Computed values

InGaS₂, 2D sheet by optB86b-vdW => electron affinity χ 4.6 eV
GaAl₂N₃ (Cm, no. 8), neutral N vacancy (site 1 of 6), calculated in a cell of 36 atoms by PBE (remark: doubtful) => net spin magnetisation per cell 0.332 μB, largest on-site spin moment 0.050 μB
Si₂GeN₄ (P1, no. 1), In at the Ge position (site 2 of 4), sublattice concentration 1/4 by r2SCAN => net spin magnetisation per cell 1 μB, largest on-site spin moment 0.232 μB
TaN(101̄0) surface (P6₃/mmc, no. 194), 7.7-Å-thick slab by AM05 (remark: doubtful: it includes the strain energy of another functional's geometry) => γ_surf 2.6 J m-2